Calculated properties

1. Ca2AgTeO6 in P1, oxygen-site fluorine (site 4 of 6), 1 out of 18: DFT (r2SCAN) (remark: doubtful: it includes the strain energy of another functional's geometry) substitution energy -1.99 eV
2. intermetallic Zr4NiSn in P4/mcc, tin-site cadmium, 1 out of 4: DFT (PBEsol) substitution energy 1.31 eV
3. lutetium oxide (LuO2) in C2/m, lutetium-site titanium, 1 out of 8: hybrid DFT (HSE06) (remark: doubtful: it includes the strain energy of another functional's geometry) substitution energy 3.20 eV
4. intermetallic YIrGa in Pnma, yttrium-site titanium, 1 out of 8: hybrid DFT (HSE06) substitution energy 0.92 eV
5. potassium sodium lithium sulfide (KNaLi2S2) in P4mm, potassium-site strontium, 1 out of 4: DFT-LDA (remark: doubtful: it includes the strain energy of another functional's geometry) substitution energy 0.51 eV
6. SiSSe in P-1, sulfur-site arsenic, 1 out of 12: r²SCAN+rVV10 (remark: doubtful: it includes the strain energy of another functional's geometry) substitution energy 2.13 eV
7. MgPb4S2Se3 in Cm, In substituting for Pb (site 4 of 4), 1 in 12: mBEEF (remark: doubtful: it includes the strain energy of another functional's geometry) substitution energy 0.69 eV
8. m-ZrO2, zirconium-site sodium, 1 out of 8: DFT (PBEsol) substitution energy 11.80 eV
9. sodium calcium aluminum phosphide (Na3Ca3AlP4) in P6_3mc, phosphorus-site silicon (4-fold site), 1 out of 16: r²SCAN+rVV10 substitution energy 2.81 eV
10. stannite-type Cu2ZnGeS4, sulfur-site tin, 1 out of 16: r²SCAN+rVV10 substitution energy 2.94 eV
11. chalcopyrite CdGeAs2 in I-42d, arsenic-site tellurium, 1 out of 16: AM05 (remark: doubtful: it includes the strain energy of another functional's geometry) substitution energy 0.40 eV
12. GaAl4P4As in I-4, phosphorus-site antimony, 1 out of 16: hybrid DFT (HSE06) (remark: doubtful: it includes the strain energy of another functional's geometry) substitution energy 1.22 eV
13. SiSn in C2, tin-site antimony (site 3 of 5), 1 out of 15: r²SCAN+SOC (remark: doubtful: it includes the strain energy of another functional's geometry) substitution energy 0.52 eV
14. Sn3GeSSe7 in P3m1, As substituting for Se (site 6 of 7), 1 in 21: PET-OMat-S+D3(BJ) (machine-learned potential) (remark: doubtful: it relaxed to a cell whose proportions differ from the given one's by over 8%) substitution energy 1.37 eV
15. 2H-CuAlO2, aluminum-site thallium, 1 out of 18: DFT (PBEsol) substitution energy 7.96 eV
16. silver aluminum selenide (AgAlSe2) in P-4m2, silver-site lead, 1 out of 8: r²SCAN+rVV10 substitution energy 1.58 eV
17. InPO4 in I41/amd, Ge substituting for In, 1 in 6: DFT (r2SCAN) substitution energy 3.28 eV
18. AlB2-type MgB2, boron-site fluorine, 1 out of 48: BEEF-vdW (remark: doubtful: it includes the strain energy of another functional's geometry) substitution energy -1.40 eV
19. 2H-NbSe2 in P6_3/mmc, selenium-site nitrogen, 1 out of 16: MS0 (remark: doubtful: it includes the strain energy of another functional's geometry) substitution energy 0.82 eV
20. intermetallic CrPt6Ga in P4/mmm, gallium-site manganese, 1 out of 4: DFT (r2SCAN) substitution energy -0.25 eV
21. intermetallic Y2IrPt3Al4 in P-4m2, aluminum-site indium (site 1 of 3), 1 out of 16: DFT (PBEsol) substitution energy 1.02 eV
22. scandium tin telluride (ScSnTe) in P4/nmm, scandium-site titanium, 1 out of 8: PET-OMat-S (machine-learned potential) substitution energy 1.17 eV
23. Ge2N2O in Cmc2_1, nitrogen-site selenium, 1 out of 16: r²SCAN+SOC (remark: doubtful) substitution energy 3.27 eV
24. rubidium lithium molybdenum oxide (RbLiMoO4) in Cc, lithium-site cadmium, 1 out of 4: WC (remark: doubtful: it includes the strain energy of another functional's geometry) substitution energy 4.11 eV
25. indium aluminum arsenide (InAl2As3) in P1, arsenic-site carbon (site 6 of 6), 1 out of 12: TPSS (remark: doubtful: it includes the strain energy of another functional's geometry) substitution energy 2.45 eV
26. intermetallic BaPdGa6 in P4/mmm, palladium-site copper, 1 out of 4: DFT (r2SCAN) substitution energy 1.14 eV
27. calcium titanium nitride (Ca4TiN4) in P-1, titanium-site scandium, 1 out of 4: MACE-MPA-0+D3(BJ) (machine-learned potential) substitution energy 1.29 eV
28. hafnium telluride (HfTe5) in Cmcm, hafnium-site scandium, 1 out of 6: DFT-LDA (remark: doubtful: it includes the strain energy of another functional's geometry) substitution energy -0.31 eV
29. D022 NbAl3 in I4/mmm, Rh substituting for Al (site 2 of 2), 1 in 27: DFT (r2SCAN) substitution energy 0.23 eV
30. lithium radium silver arsenide (LiRaAgAs2) in I-4m2, arsenic-site sulfur, 1 out of 10: hybrid DFT (HSE06) substitution energy -0.88 eV
31. orthorhombic LaInO3 in Pnma, lanthanum-site lutetium, 1 out of 8: rev-vdW-DF2 (remark: doubtful: it includes the strain energy of another functional's geometry) substitution energy 0.45 eV
32. intermetallic Ni3Sn2 in C2/m, tin-site arsenic (6-fold site), 1 out of 12: r²SCAN-L (remark: doubtful: it includes the strain energy of another functional's geometry) substitution energy 0.25 eV